Calculated properties

1. amorphous SiO$_{2}$ film surface with an areal OH density of 4.1/nm², reaction O-H* + HfCp(OMe)3 → O-Hf(C5H5)(OMe)2* + MeOH (HfCp(OMe)3 = (cyclopentadienyl)trimethoxohafnium) at a full inhibitor layer of acetic acid (bound by AcOH + OH* → C2H3O2* + H2O; 3.4 per nm²), 1.45 nm² cell, gas at 10 Pa: transition-state theory on HSE06-D3(BJ)//r2SCAN+rVV10 (remark: not checked against measurements; one patch of a glass that a learned potential made; the slab has a lower form; with estimated vibrations) Arrhenius activation energy of the reaction from the adsorbed state at 250 °C 0.59 eV, log10 of the surface reaction rate constant relative to the adsorbed state, k in s⁻¹, T = 250 °C 7.5, log k$_{b}$ (base 10, backward reaction, s⁻¹) at 250 °C 10.3, log10 γ (γ = reaction probability per collision) at 250 °C -9.1
2. amorphous Si$_{3}$N$_{4}$ with 4.3×10¹⁴ cm⁻² NH$_{2}$ and 4.3×10¹⁴ cm⁻² NH, reaction RuCpEt(CO)2 → RuC9H10O2* (in which the surface's Si-N bond parts; RuCpEt(CO)2 = dicarbonyl(cyclopentadienyl)(ethyl)ruthenium) at a full inhibitor layer of acetic acid (bound by AcOH + NH2* → C2H3O2* + NH3; 4.3 per nm²), 1.16 nm² cell, gas at 10 Pa: transition-state theory on ωB97M-V//r2SCAN+rVV10 (remark: not checked against measurements; its edge-sharing tetrahedra may be unusually reactive; one patch of a glass that a learned potential made; the slab has a lower form; with estimated vibrations) Arrhenius activation energy of the reaction from the adsorbed state at 250 °C 1.81 eV, log10 of the surface reaction rate constant relative to the adsorbed state, k in s⁻¹, T = 250 °C -7.1, log k$_{b}$ (base 10, backward reaction, s⁻¹) at 250 °C -0.7, log10 of the site-normalised forward rate (s⁻¹) at 250 °C, reverse step neglected -13.0